{"formula": "monoclinic Lu2Ge2O7", "sg": "C2/m", "xc": "r²SCAN", "density [g/cm³]": 6.76, "cohesive energy [eV/atom]": 6.11}
{"formula": "VMo2N2", "sg": "I4/mmm", "xc": "GGA-PBE", "net moment [μB per atom]": 0.00}
{"formula": "tetragonal KCuAlF6", "sg": "P-42_1m", "xc": "r²SCAN", "net moment [μB per atom]": 0.00}
{"formula": "orthorhombic NiBi2", "sg": "Cmcm", "xc": "r²SCAN+rVV10", "net moment [μB per atom]": 0.00}
{"formula": "orthorhombic Re5FeB2", "sg": "Amm2", "xc": "r²SCAN", "volume [Å³ per atom]": 12.0}
{"formula": "monoclinic Ag2ZnO2", "sg": "C2/c", "xc": "HSE", "calculated least direct gap [eV]": 1.38}
{"formula": "tetragonal Li3NiMn2F12", "sg": "I4_1md", "xc": "r²SCAN+U", "remark": "the magnetic order is undecided", "largest atomic moment [μB]": 3.29, "magnetisation [T]": 0.00, "lead of parallel spins over the best other order [meV per magnetic atom]": -8.5}
{"formula": "cubic ScFeRu2", "sg": "Fm-3m", "xc": "r²SCAN", "net moment [μB per atom]": 0.00}
{"formula": "Na2S", "sg": "P63/mmc", "case": "start: r²SCAN", "xc": "G0W0 from r²SCAN", "least direct gap by G0W0 from r2SCAN [eV]": 3.87, "excess of the least direct gap over the band gap by G0W0 from r2SCAN [eV]": 0.00}
{"formula": "orthorhombic CdSnSeCl2", "sg": "Cmcm", "xc": "HSE", "calculated band gap [eV]": 3.06}
{"formula": "Rb2CaH4", "sg": "I4/mmm", "xc": "r²SCAN+rVV10", "energy of formation [eV per atom]": -0.45}
{"formula": "triclinic (SF2)(N3S3F3)", "sg": "P1", "xc": "r²SCAN+D4", "energy of formation [eV per atom]": -0.55}
{"formula": "monoclinic Cs12S5F2", "sg": "C2/m", "xc": "GGA-PBE", "energy of formation [eV per atom]": -1.31}
{"formula": "cubic Fe7P", "sg": "Im-3m", "case": "double counting: fixed, kelvin: 600", "xc": "PBEsol+DMFT at 600 K with a fixed double counting", "magnetic ions' share of the states at the poorer edge of the gap by DMFT, taken as 0 if there is no gap or a wide band sets it [%]": 0.0}
{"formula": "rhombohedral NiF3", "sg": "R-3", "xc": "r²SCANh", "energy of formation [eV per atom]": -2.05}
{"formula": "RbBeVS4", "sg": "I-4", "xc": "r²SCAN+rVV10", "bulk modulus [GPa]": 22}
{"formula": "trigonal La2Cd3As4", "sg": "P3m1", "xc": "r²SCAN", "density [g/cm³]": 6.22, "energy above competing phases [meV/atom]": -1, "cohesive energy [eV/atom]": 3.45}
{"formula": "trigonal LiCrTe2", "sg": "P-3m1", "xc": "r²SCAN", "calculated band gap [eV]": 0.58}
{"formula": "tetragonal ScPt2Al4", "sg": "P4/mmm", "xc": "GGA-PBE", "density [g/cm³]": 7.73, "cohesive energy [eV/atom]": 5.05, "states at Fermi level [per eV per atom]": 0.20}
{"formula": "rhombohedral NaMnFeH7", "sg": "R3m", "xc": "GGA-PBE", "largest atomic moment [μB]": 3.53, "magnetisation [T]": 0.00, "lead of parallel spins over the best other order [meV per magnetic atom]": -9}
{"formula": "rhombohedral Y2SiCl2", "sg": "R-3m", "xc": "r²SCAN+rVV10", "net moment [μB per atom]": 0.00}
{"formula": "InSBr", "sg": "Pmmn", "xc": "HSE", "calculated least direct gap [eV]": 2.72}
{"formula": "orthorhombic CsMnAuSe2", "sg": "Cmme", "xc": "r²SCAN+rVV10", "density [g/cm³]": 6.44, "energy above competing phases [meV/atom]": -20, "cohesive energy [eV/atom]": 3.64}
{"formula": "orthorhombic BaFe2OSe2", "sg": "Pmmn", "xc": "r²SCAN+rVV10", "energy of formation [eV per atom]": -1.40}